Calculated properties

- vacuum-separated HfO2 (-111) slab containing 5 cation layers and constructed from the monoclinic structure (space group P21/c), O adatoms bound as peroxide, 4 per 44 Å² on each surface: one-shot HSE06 on r2SCAN+rVV10 orbitals and geometries (remark: not checked against measurements; the k-mesh can miss a band edge) VBM depth below the mean vacuum level of the two faces 8.34 eV, electron affinity averaged over both surfaces 3.86 eV, calculated energy band gap (counting any surface states) 4.5 eV
- amorphous In-Ga-Zn oxide (In:Ga:Zn = 4:1:1), O atom (bonded to 4 In at 2.14 to 2.34 Å), defect-free, quenched sample 4: r2SCAN with semicore states (remark: such values missed their lab check; a learned potential made the glass) electric quadrupole coupling constant C_Q of the O-17 nucleus -2.49 MHz
- clean W(110), reaction Hf(NMe2)4 → C8H23HfN4* + H* (by C-H scission; Hf(NMe2)4 = tetrakis(dimethylamido)hafnium) at a full inhibitor layer of ethanethiol (bound by EtSH → C2H5S* + ½ H2; 6.1 per nm²), surface cell area 1.48 nm², p = 10 Pa: transition-state theory on optB88-vdW//r2SCAN+rVV10 (remark: not checked against measurements; assumes that the H is carried off; other bonds change too; the inhibitors move aside, over an unknown barrier; with estimated vibrations) log10(r_net / s⁻¹) per site at 150 °C, competing reactions neglected -27.4, log10(r_net / s⁻¹) per site at 250 °C, competing reactions neglected -23.5, log10(r_net / s⁻¹) per site at 350 °C, competing reactions neglected -20.8
- CHNCC on Al/Co-terminated CoAl(110): r2SCAN+rVV10//rev-vdW-DF2 (remark: the same calculation in rev-vdW-DF2 missed its lab check; the slab's lower magnetic state isn't used) formation energy relative to CH4(g), NH3(g) and H2(g) 5.51 eV
- clean Rh(111), Cl atom (bonded to Ta, and to Rh of the surface; one of 2 alike) of intact adsorbed TaCl5, coverage = 1.01/nm2: RPBE ΔSCF on r2SCAN+rVV10 geometries (remark: not checked against measurements) ΔEB(Cl 2p3/2) vs. TaCl5(g) (Cl bound to Ta, 2.32 Å from its heavy neighbor) after adding the work function Φ of the adsorbate-free surface -1.67 eV
- missing O atom near the interface of amorphous HfO2 with amorphous InGaZn4O7, 0.6 Å from interface 1 in a-InGaZn4O7, coordinated by 1 Ga, 1 Hf and 1 Zn, EF at the a-InGaZn4O7 VBM, chemical potential referenced to O2 molecules: HISS (remark: one site in one model; not checked against measurements) defect formation energy E_f for q = 0 5.02 eV
- O vacancy whose neighbors include 2 N in place of 2 O, near the interface of a-Al2O3 on a-InGaZnO4, a-InGaZnO4 side of interface 1, d = 0.2 Å: HSE06 (remark: one site in one model; includes a wider rearrangement of the stack; an unsure charge correction; this method missed its lab check) thermodynamic charge-state transition energy (+4/0) measured from the valence band top of amorphous InGaZnO4 2.58 eV
- free-standing (001) slab of tetragonal (P42/nmc) Hf0.5Zr0.5O2 with 6 cation layers, indices based on a 3.6 × 3.6 × 5.2 Å unit cell, alternating Hf/Zr layers, 2 NH substituted for O per 26 Å² on each side: PBEsol on r2SCAN+rVV10 geometries (remark: not checked against measurements) polymorph energy of the bulk from which the slab was cut, measured from the monoclinic (P21/c) bulk 106.7 meV per cation
- surface decomposition of SiBrCl* to SiCl* + Br* on the Si termination of Mo3Si(110): rev-vdW-DF2 (remark: this method missed its lab check) barrier height from the adsorbed reactant to the transition state 0.27 eV
- atomic Cl adsorbed on InP(100)-(2×2), ending in P dimers with one H each, adsorbate loading of 0.72 per nm²: r2SCAN+rVV10 (remark: a self-trapped state could be lower; the gap nearly closes, so it's sensitive to the cell and method) surface deformation energy 0.50 eV, interaction energy between the deformed adsorbate and the deformed surface -2.91 eV, change in nonlocal dispersion energy on adsorption -0.14 eV, ΔZPE of adsorption 0.02 eV, ω_max of the adsorbate (harmonic) 188 1/cm
- gaseous RhOI2, name: diiodooxorhodium: ωB97M-V//ωB97X-D3(BJ) weight of I-centered 5p orbitals in the relaxed anion's excess-electron orbital 40 %, weight of Rh-centered 4d orbitals in the relaxed anion's excess-electron orbital 39 %, weight of O-centered 2p orbitals in the relaxed anion's excess-electron orbital 20 %, RMS radius of the excess-electron orbital in the relaxed anion 2.2 Å
- chlorine–cesium neutral-atom pair in isolation, lowest electronic state found, classical scattering, repulsive part of the potential, vs. center-of-mass energy: scalar-relativistic CCSD(T) (remark: not checked against measurements) MTCS at 100 eV 5.00 Å², MTCS at 300 eV 2.93 Å², MTCS at 1000 eV 1.42 Å², MTCS at 3000 eV 0.682 Å²
- P at the Σ5 (001) twist boundary in face-centred cubic Cu, 0.64 nm² per solute atom: RPBE (remark: only its sign in r2SCAN was checked against measurements) Rice-Wang strengthening energy per solute atom (positive = strengthening, negative = embrittling), solute in its most stable site on either fracture surface -0.65 eV
- β-Si3N4, Ge-on-N substitution, N site type: 3 × Si at mean 1.73 Å, spin polarization 0 μB at q = +3 and 1 μB at q = +2, metastable minimum used for q = +3: r2SCAN (remark: one charge is never the lowest (negative U); one vibration describes it poorly; one charge would lose its carrier to a band; from an extrapolated curve; such barriers missed their lab check, and real ones can be far lower) Marcus barrier height for hole trapping at the defect with charge +2 0.62 eV
- gaseous Si(vinyl)F3, name: trifluoro(vinyl)silane: PBE0-D3(BJ)//ωB97X-D3(BJ) (remark: not checked against measurements) vertical ionization energy 11.27 eV, IP_ad 10.50 eV
- Si-O bond breaking by H2PO4⁻(aq) in SiO2 modeled as a Si(OSiH3)2F-OSiH3 cluster, plus 3 explicit H2O, etchant conc. 1 M, proceeding associatively: B3LYP-D4/C-PCM (remark: this method missed its lab check) ΔG(lower → upper point) at T = 25 °C using the barrier-determining pair from ωB97M-V 48.9 kJ mol⁻¹
- zinc-blende InAs in No. 216, V_In, q = -3, defect density 1×10²⁰ cm⁻³, without phonon-carrier scattering: r2SCAN + T-matrix and Boltzmann transport (remark: this method missed its lab check on dopants that give free carriers; the defect's scattering is probably a little low; the host's gap nearly or wholly closes in this functional; a lower structure may have been missed; this charge state may not be the stable one) phonon heat conductivity at a temperature of 200 K 11.7 W m⁻¹ K⁻¹, phonon heat conductivity at a temperature of 400 K 7.24 W m⁻¹ K⁻¹, phonon heat conductivity at a temperature of 600 K 5.32 W m⁻¹ K⁻¹
- gas-phase reaction Si(tBu)Cl3 → SiHCl3 + Me2C=CH2: r2SCAN-D4//PBE0-D3(BJ) (remark: not checked against measurements) enthalpy change of the reaction at 298 K 126.3 kJ mol⁻¹
- formation of the H⁺ fragment ion from gaseous SnH2I⁺ by neutral loss of SnHI: ωB97M-V//ωB97X-D3(BJ) (remark: not checked against measurements) energy of dissociation at 0 K 7.54 eV
- dicobalt hexacarbonyl tert-butylacetylene adsorbed on bare TiN(100), molecularly adsorbed at 0.56 per nm²: r2SCAN+rVV10 (remark: partly dissociated, with a bond stretched by over 18%) surface deformation energy 0.67 eV, E(adsorbate in adsorbed geometry) − E(relaxed free adsorbate) 3.00 eV, interaction energy between the deformed adsorbate and the deformed surface -6.58 eV, change in nonlocal dispersion energy on adsorption -1.06 eV
- H-covered Si(001)-2×1, with one Ge atom just under the site, reaction SiH4(g) + H* → SiH3* + H2(g) (exchange with a surface group; the molecule's Si atom gives one of its own H atoms to the leaving group, and takes the surface's) at a surface Si atom, 2.36 nm² cell: RPBE//r2SCAN+rVV10 (remark: not checked against measurements; a lower path may exist) transition-state energy relative to the adsorbed state 2.20 eV, saddle-point energy relative to the separated reactants 2.38 eV, reverse barrier from the adsorbed products 2.32 eV, overall energy barrier including desorption (largest rise from any state to a later one) 2.38 eV
- Ir(C2H4)(acac)* on Ir(111), acac: acetylacetonate: rev-vdW-DF2 net QTAIM charge on the adsorbate -0.10 e, ΔWF on adsorption, 1.61 nm² per adsorbate -1.04 eV, ω_max of the adsorbate (harmonic) 3109 1/cm
- the reaction CH3I* → CH3* + I* on Al/Sc-terminated Al3Sc(111): harmonic transition-state theory on rev-vdW-DF2 (remark: this method missed its lab check on barriers) log10 of the forward rate constant in s⁻¹ at 200 °C 6.2, log10 of the forward rate constant in s⁻¹ at 300 °C 7.3, log10 of the forward rate constant in s⁻¹ at 400 °C 8.2, log10 kb (s⁻¹ per site, unit coverages) at 300 °C -5.5, log10 of the reaction probability per incident gas molecule at 300 °C -1.2
- clean Mo(110), reaction AlMe3 → AlMe2* + Me* (AlMe3 = trimethylaluminium), in-plane cell area 1.12 nm²: r2SCAN+rVV10 Al–C separation at the saddle point for the bond that breaks 2.12 Å, lower bound on the imaginary frequency along the reaction coordinate at the transition state 86 1/cm